Computed values

Q: What does r2SCAN meta-GGA give for RbYb(SO4)2 [P2/c]?
A: The absolute value of the spin moment μS at the Yb site (SOC included) is 0.85 μ_B and the total spin mag. moment incl. SO coupling is 0.92 μB per formula unit.

Task: estimate the r²SCAN+U result for Ba2Ac2Mn4O11 (barium actinium manganese oxide) [Cmmm].
Answer: absolute value of the spin moment μS at the Mn site (SOC included) 3.31 μ_B

Task: estimate the r2SCAN meta-GGA result for Sr2CoPtN (strontium cobalt platinum nitride) [P4/mmm].
Answer: absolute value of the spin moment μS at the Co site (SOC included) 1.40 μ_B

Task: estimate the r2SCAN meta-GGA result for Ba2SrBiO6 (barium strontium bismuth oxide) [R-3].
Answer: absolute value of the spin moment μS at the O site (SOC included) 0.16 μ_B and total spin mag. moment incl. SO coupling 1.00 μB per formula unit